MnMoO6Tl (P312, #149) was studied in r2SCAN+U, where its sizes of spin moments (with spin-orbit coupling, Mn) equals 2.71 μB and its net spin moment (with spin-orbit coupling) equals 3.30 μB per formula unit.
Within r2SCAN, Co2Ni3Pt3 (Immm) is found to have a sizes of spin moments (with spin-orbit coupling, Co) of 2.10 μB, a sizes of spin moments (with spin-orbit coupling, Ni) of 0.82 μB, a sizes of spin moments (with spin-orbit coupling, Pt) of 0.35 μB and a net spin moment (with spin-orbit coupling) of 7.20 μB per formula unit.
Within r2SCAN, FePt9Zn2 (P4/mmm) is found to have a sizes of spin moments (with spin-orbit coupling, Fe) of 3.52 μB.
Within r2SCAN, HfScZr2 (R3m, #160) is found to have a sizes of spin moments (with spin-orbit coupling, Sc) of 0.32 μB and a net spin moment (with spin-orbit coupling) of 0.63 μB per formula unit.
GaIrTi2 (Cmmm, #65) was studied in r2SCAN, where its sizes of spin moments (with spin-orbit coupling, Ti) equals 0.32 μB.
Within r2SCAN+rVV10, Ce2Cs3PuTe6 (C2/m, #12) is found to have a sizes of spin moments (with spin-orbit coupling, Ce) of 1.04 μB, a sizes of spin moments (with spin-orbit coupling, Pu) of 4.79 μB and a net spin moment (with spin-orbit coupling) of 6.85 μB per formula unit.
Within r2SCAN, Ge2LaMn6Sn4 (P6/mmm, #191) is found to have a sizes of spin moments (with spin-orbit coupling, Mn) of 3.76 μB, a sizes of spin moments (with spin-orbit coupling, Ge) of 0.17 μB and a net spin moment (with spin-orbit coupling) of 21.74 μB per formula unit.
NiO6TiTl2 (C2/m, #12) was studied in r2SCAN+U, where its sizes of spin moments (with spin-orbit coupling, Ni) equals 1.69 μB.
Within r2SCAN+U, Mn2O8Sn3 (C2/m, #12) is found to have a sizes of spin moments (with spin-orbit coupling, Mn) of 4.14 μB.
Within r2SCAN, Ge2IrSc6 (P-62m, #189) is found to have a sizes of spin moments (with spin-orbit coupling, Sc) of 0.17 μB and a net spin moment (with spin-orbit coupling) of 1.70 μB per formula unit.
CsNiUS3 (Cmcm) was studied in r2SCAN+rVV10, where its sizes of spin moments (with spin-orbit coupling, Ni) equals 0.66 μB, its sizes of spin moments (with spin-orbit coupling, U) equals 1.55 μB and its net spin moment (with spin-orbit coupling) equals 0.91 μB per formula unit.
Rb3Sc3PaS8 (R-3m) was studied in r2SCAN+rVV10, where its sizes of spin moments (with spin-orbit coupling, Pa) equals 0.75 μB and its net spin moment (with spin-orbit coupling) equals 0.92 μB per formula unit.
AuBe5-type Pt5U was studied in r2SCAN, where its sizes of spin moments (with spin-orbit coupling, U) equals 1.43 μB.
AlHf2Mn2 (P4/mbm, #127) was studied in r2SCAN, where its sizes of spin moments (with spin-orbit coupling, Hf) equals 0.26 μB, its sizes of spin moments (with spin-orbit coupling, Mn) equals 3.07 μB and its net spin moment (with spin-orbit coupling) equals 5.19 μB per formula unit.
Within r2SCAN, LaNiPRhSb (P4/nmm, #129) is found to have a sizes of spin moments (with spin-orbit coupling, Rh) of 0.39 μB.
Within r2SCAN+U, NaNpO2(AsO4) (P-1) is found to have a sizes of spin moments (with spin-orbit coupling, Np) of 0.74 μB and a net spin moment (with spin-orbit coupling) of 0.93 μB per formula unit.